DFT results

[r²SCAN] calcium zirconium trioxide (space group No. 148), temp. 300 K: median free path of the heat carriers = 66 nm, median phonon group velocity (heat-carrying modes) = 3.6 km s⁻¹, thermal-conductivity-weighted median phonon lifetime = 16 ps